Computed values

Calculations on the Mn_i defect in hexagonal La2O3 (P-3m1) with HSE06 (remark: a lower state may be missing; this method missed its lab check on levels) yield an emission linewidth at 300 K for electron capture by the +3 charge state of 0.87 eV.
Calculations on the (In_Ga–Ca_Ga) defect complex in β-Ga2O3 (charge 0, spin 1/2, on the Ga site with 6 O at a mean 2.00 Å and the Ga site with 6 O at a mean 2.00 Å, about C1 symmetry, nucleus: Ga with 4 O at 1.81 to 1.90 Å, 1.9 Å from the atom with the most spin) with DD-PBE0 on HSE06 geometries yield an e²qQ/h for ⁶⁹Ga of 36.6 MHz and a net spin within the atom's Voronoi cell of -0.005 electrons.
Calculations on Al on C's site next to Sn on C's site in C (Fd-3m) (charge 0, spin 1/2, about Cs symmetry, nucleus: Sn with 6 C at 1.95 to 2.42 Å and 1 Al at 2.32 Å, part of the defect, 2.13 Å from the atom with the most spin) with PBEsol on HSE06 geometries (remark: the isotropic part lacks core polarization) yield an isotropic component of the tin-119 hyperfine tensor of -414 MHz and a ¹¹⁹Sn dipolar hyperfine coupling T (A∥ = a_iso + 2T) of -29.6 MHz.
With HSE06 ΔSCF on r²SCAN+rVV10 geometries, we obtain for a Hf atom (bonded to 4 I, and to 2 F of the surface) of intact adsorbed HfI4 on fluorinated monoclinic HfO2(-111), with 18.3 F per nm² (coverage 0.76 per nm²) (remark: its lab check passed, but had no case like this; the surface is metastable, as it has a lower form; at best metastable, as a reacted form is lower; a bond of the surface opens; less sure for a transition metal in a compound) a ΔBE(Hf 4f7/2) vs. the substrate peak of -0.80 eV.
With r²SCAN, we obtain for mode I cleavage on (100) in ZnTe (F-43m) (cleaved between atomic layers 1.53 Å apart, one surface Zn-terminated and the other Te-terminated) (remark: may depend on the slab's thickness) an unrelaxed cleavage energy at full separation of 2.746 J/m².
Calculations on the elementary step NbCl5* → NbCl4* + Cl* on the Si termination of NbSi2(10-12) at 5.2 nm⁻² I precoverage (slab cell with a surface area of 1.53 nm²) with rev-vdW-DF2 (remark: this method missed its lab check on clean surfaces' barriers; only an estimate, as no saddle converged; it binds differently on the clean surface) yield a ΔE_a,app (covered − clean), with gas-phase reference states of 1.68 eV.
Calculations on the Ir(211) surface step HCOOH(a) → COOH(a) + H(a) (1.6 MeCp/nm² preadsorbed) (slab cell with a surface area of 1.82 nm²) with optB88-vdW//rev-vdW-DF2 (remark: the same calculation in rev-vdW-DF2 missed its lab check on clean surfaces' barriers; any barrier to entering the layer is left out) yield a transition-state energy referenced to the vapour-phase reactant of -0.91 eV.
With ωB97M-V//r²SCAN+rVV10, we obtain for the reaction Zn(acnac)* + F* + Hacnac(g) → Zn(acnac)2* + HF(g) (acnac = 4-iminopent-2-en-2-olate) at a top Zn atom (originally bonded to 4 F and 1 O) on fluorinated wurtzite ZnO(10-10) with 11.9 F/nm² (1.34 nm² slab cell) (remark: not checked against measurements; the surface is metastable, as it has a lower form) a reaction energy of the ligand uptake step of -0.67 eV.
Calculations on the reaction Si-Si + NH3 → Si-NH2 + H-Si of one molecule with one Si-Si bond in Si40O70 model of amorphous SiOₓ with x = 1.75 (one scissile bond of 2.37 Å chosen for a low-energy transition state, 2 O and 2 Si around the attacked Si, 3 O and 1 Si around the leaving Si at 103°, 112° and 117° to the scissile bond) with PBE0-D3(BJ) on r²SCAN+rVV10 geometries (remark: barely checked against measurements; the glass is a bond-switching model; other bonds change too; probably about 0.2 eV too low, to judge by coupled cluster on molecules) yield a ΔE‡ (relative to the separated gas molecule and glass) of 2.19 eV and an activation barrier ΔE‡ referenced to the molecule's most stable precursor state at the bond of 2.64 eV.
Calculations on gaseous NiCl2(thf) (name: dichloro(tetrahydrofuran)nickel) with binary-encounter-Bethe (BEB) theory on G0W0 levels//ωB97X-D3(BJ) (remark: not checked against measurements) yield an electron-impact TICS at 100 eV of 21.2 Å², an electron-impact TICS at 200 eV of 17.7 Å², an electron-impact TICS at 500 eV of 10.9 Å² and an electron-impact TICS at 1000 eV of 6.75 Å².
With RPBE on r²SCAN geometries, we obtain for Ga diffusing by the vacancy mechanism in Ta (Im-3m) (on the Ta sublattice, in a pair with one Ta vacancy) (remark: the same calculation in r2SCAN missed its lab check on differences between solutes) an activation energy for diffusion including vacancy formation, thermal equilibrium vacancies of 3.40 eV and an activation energy for diffusion with a frozen-in vacancy concentration of 0.45 eV.
Calculations on the reaction AlH2(N(CH3)2)* → AlH(N(CH3)2)* + H* on Al/Ru-terminated RuAl(110) with optB88-vdW//rev-vdW-DF2 (remark: this method puts whole depositions too far uphill) yield a ΔE of reaction with adsorbates at infinite separation of 0.07 eV.
Calculations on a shorted capacitor of polar (Pca21) Hf0.5Zr0.5O2 (001) on Ti-ended TiN(111) and under Ta(110) (8 cation planes thick, ordered alloy, rock-salt TiN and bcc Ta strained to fit the film, abrupt single-domain model, polarization counted from cubic fluorite, polarized toward the top interface, at the interface that the polarization points away from) with r²SCAN+rVV10 (remark: not checked against measurements) yield a number of contacts per unit area between film Hf and electrode Ti atoms of 13.9 per nm², a minimum distance between Hf in the film and Ti in the electrode of 2.95 Å and a mean contact distance d(Hf_film–Ti_electrode) of 3.47 Å.
With rev-vdW-DF2, we obtain for the surface reaction SiH3N(CH3)2* → SiH2N(CH3)2* + H* on silicon-terminated NiSi2(111) precovered with 7.8 CO/nm² (slab cell with a surface area of 1.15 nm²) (remark: this method missed its lab check on clean surfaces' barriers; the layer has a lower arrangement that the search missed; the layer is metastable; any barrier to entering the layer is left out) a transition-state energy referenced to the vapour-phase reactant of 0.15 eV.
Calculations on a Zn atom (bonded to 3 O and 1 H; to 4 O without the defect; 1.62 Å from the defect) at interstitial H (charge -1; as H on metal; nearest metals Zn at 1.6 Å, Zn at 1.6 Å, Ga at 3.0 Å, Zn at 3.5 Å and Zn at 3.6 Å) in amorphous Ga-Zn mixed oxide with a molar Ga-to-Zn ratio of 1:2 with r²SCAN (remark: such values missed their lab check; a learned potential made the glass; usually not the lowest form at this charge; includes a lasting rearrangement of the glass) yield a QCC C_Q for Zn-67 of 33.5 MHz and a quadrupole asymmetry parameter η of 0.20.
Calculations on the band of the Mo-C stretch of CH3 bonded to Mo (one mode per cell) at the reacting site after the step O-MoCl4* + AlMe3 → O-MoMeCl3* + AlMe2Cl (earlier: MoCl5 binds at O-H and loses Cl as HCl) on α-cristobalite SiO2(101) with a single-silanol density of 4.9 nm⁻² (1.6 nm² per periodic cell) with r²SCAN+rVV10 (remark: the product may have lower forms) yield an average length of the stretching bonds of 2.094 Å, a Cartesian force constant of the bonded pair projected onto the bond axis of 10.1 eV/Å² and a fraction of the band's vibrational character from the assigned motion of 75 %.
Calculations on P substituting for Si at the coincidence interface of B20 CoSi(001) with O-terminated α-quartz SiO2(0001) (substituting on the most compressed Si site, one solute atom per 1.54 nm², matched at 8:7 surface cells, rotated by 0°, SiO2 strained by 2.9% and 1.8%) with r²SCAN (remark: not checked against measurements; an idealized interface, with no sites tried inside the SiO2; the partner has distorted; r2SCAN probably overstates its magnetism; the host has moments that may be an artifact; the interface was relaxed in a higher electronic state) yield an energy of the segregated solute minus that of the solute on a substitutional site in bulk CoSi of -0.42 eV.
Calculations on diffusion of the Sc_Ga-V_Ga complex in ZB GaAs (path: the lowest for long-range travel, charge -3) with HSE06 (remark: a rival form or path lies close; the same calculation in r2SCAN missed its lab check) yield a volume of migration, defined as +∂E_m/∂p of -0.7 Å³, a dE_m/dε for in-plane biaxial strain, (001) plane (ε > 0 in tension, min. over orientations) of -40 meV/%, a maximum ∂E_m/∂ε_biax over orientations, (001) plane, tensile strain positive of 71 meV/%, a minimum strain derivative of the migration barrier over orientations, uniaxial stress along [110] (tensile strain positive) of -27 meV/% and a maximum strain derivative of the migration barrier over orientations, uniaxial stress along [110] (tensile strain positive) of 67 meV/%.
Calculations on an ordered monolayer of the phosphonic acid C4H11O3P (R-PO(OH)2 → RPO3H* + ½ H2, R = butyl) on bare Ti(0001) substrate with r²SCAN+rVV10 on rev-vdW-DF2 geometries (remark: not checked against measurements; r2SCAN+rVV10's magnetism here may be an artefact; a small difference, which magnifies errors; at one density or more, without spin, though the layer may be magnetic) yield a differential reaction energy per molecule from 3.85 to 4.49 molecules/nm² (negative = favorable) of -4.7 eV.
Calculations on a shorted capacitor of wurtzite AlN (0001) on Pt(111) and under Ti-ended TiN(111) (8 cation planes thick, fcc Pt and rock-salt TiN strained to fit the film, abrupt single-domain model, polarized away from the top interface) with PBEsol on r²SCAN+rVV10 geometries (remark: the same calculation in HSE06 missed its lab check) yield an electron Schottky barrier height with polarization pointing away from the interface of 1.83 eV, an electron Schottky barrier height with polarization pointing toward the interface of 2.99 eV, a p-type SBH (polarization away from the interface) of 2.43 eV and a hole barrier Φ_h at the interface with positive bound polarization charge of 1.27 eV.
With r²SCAN, we obtain for a V_O–2H complex near the a-Al2O3/β-Ga2O3(-201) interface (site 3.3 Å deep in the β-Ga2O3 layer from interface 1) (remark: one site in one model; shallow levels aren't counted; the passivant doesn't stay bonded at the defect; includes a wider rearrangement of the stack; its depth differs with its charge) a favoured charge state q at E_F = E_VBM of β-Ga2O3 of 4 e and a stable charge with the Fermi level at the CBM of β-Ga2O3 of 2 e.
With LAK ΔSCF on r²SCAN geometries, we obtain for an O atom (neighbours Zn at 1.95 Å (which has 4 O), Zn at 2.05 Å (5 O), In at 2.14 Å (4 O), In at 2.27 Å (6 O); 1.93 Å from the defect) at an O vacancy (charge +2; the missing O was bonded to 1 In and 3 Zn; nearest metals Zn at 2.3 Å, In at 2.3 Å, Zn at 2.6 Å, Zn at 2.7 Å and Zn at 2.7 Å) in amorphous In-Zn mixed oxide with a molar In-to-Zn ratio of 1:3 (remark: not checked against measurements; a learned potential made the glass; without the cell's charged background, about 0.2 eV higher per unit of positive charge) an oxygen 1s core-level binding energy minus its mean value in the film without defects of 0.37 eV.
With HSE06, we obtain for the Be_B defect in hexagonal BN (spin magnetic moments of 1 and 0 μB in charge states 0 and -1, respectively) (remark: such energies were too low in their lab check) a vertical emission energy for recombination of a conduction band electron with the defect in charge state 0 of 4.49 eV and an E_abs for hole photoemission to the valence band from q = 0 (vertical) of 1.06 eV.
With r²SCAN ΔSCF on HSE06 geometries, we obtain for a Hf atom (bonded to 5 O at 1.97 to 2.29 Å; 1.9 Å from the defect's centre; 1.1 Å into the monoclinic HfO2 from the interface) at an O vacancy (charge +1; spin moment 1 μB; 0.7 Å into the monoclinic HfO2 from the interface) in a stack of m-HfO2(001) on a-SiO2 (remark: atoms' shifts narrowly missed their lab check; one small model of the interface; the mean of any spin-split line; the frozen core made Hf's shifts 21% too large in test molecules) a Hf 4f core-level shift relative to the same atom in the defect-free structure of 0.25 eV.